Calculated properties

HSE06 predicts that orthorhombic Zr$_2$Ir$_2$SiGe (Pmn2$_1$) has an isotropic aggregate V$_S$ of 3.209 km/s and a θ$_D$ from elastic constants of 419.6 K.
r²SCAN predicts that a Ti atom occupying a Ta lattice site in monoclinic Ta$_2$WMo$_2$Si$_3$ (C2/c) (substituted fraction x = 1/8) has a substitutional energy of -0.51 eV.
MN12-SX gives Sc3AgAl3Ge2 (P31m) a density of states within about 0.4 eV of the Fermi energy of 0.363 states/eV per atom.
r2SCAN+D3(BJ)-ATM predicts that rhombohedral Mg$_5$Bi(10$\bar{1}$0) (R32) (film 4.8 angstroms in thickness) has a computed bandgap energy of 0.00 eV.
B1WC predicts that a Sn atom occupying a Si lattice site in monoclinic Cd$_2$Si$_2$P$_3$As (C2) (12.5% Sn doping) has a computed width of the largest electronic gap close to E$_F$ of 2.013 eV and a computed HOMO-LUMO energy gap ΔE$_{HL}$ of 2.013 eV.
r²SCAN gives neutral antisite Cu on the Al sublattice (next to 3 Al, 7 Cu and 1 Ru) in monoclinic RuCu$_4$Al$_5$ (Cm) (30-atom simulation cell, with respect to the elemental phases) an energy of formation of 1.11 eV.
HSE03 gives the (100) surface of SrRhZn (P4/nmm) (9.0 Å film) a work function of 2.96 eV.
r²SCAN gives Ag substituting for Zn (next to 3 Au, 4 Pt and 5 Zn) in Pt2AuZn6 (C2/m) (1 in 24) a density of states within about 0.4 eV of the Fermi energy of 0.256 states/eV per atom.